Calculated properties

| crystal | space group | system | lab value | method | remark | result |
|---|---|---|---|---|---|---|
| monoclinic LiCu2VSe2S2 | P2 | - | - | PBEsol | doubtful | electron effective mass 2.59 m_e |
| cubic NbC | - | uniaxial [111] strain of +2.25% | unstrained NbC (Fm-3m): zone-centre TO phonon = 17 THz (zone-centre optical mode, TO and LO not distinguished) | optB88-vdW | without LO-TO splitting | highest zone-center phonon 497 cm-1 |
| trigonal SrAg2Se2 | P-3m1 | - | - | SCAN | - | formation energy -0.98 eV/atom |
| orthorhombic Rh3Pd3Zn3In2Ga | Cmm2 | - | - | r²SCAN | - | volume 14.8 Å³/atom |
| MgCrO4 | P21/c | - | MgCrO4 (phase not stated): formation enthalpy = -321.1 kcal/mol (298 K) | PBEsol | - | formation energy -2.11 eV/atom |
| tetragonal Ba2AgAu4Bi3 | P-4m2 | - | - | PET-OMAD-S (machine-learned potential) | - | formation energy -0.45 eV/atom |
| monoclinic SnNb2O6 | C2/c | uniaxial [100] strain of -3.6% | - | PBEsol | - | computed smallest direct gap 1.740 eV |
| tetragonal BaIn2Te4 | P4/nbm | - | - | PBEsol+D3(BJ) | - | computed smallest direct gap 0.935 eV |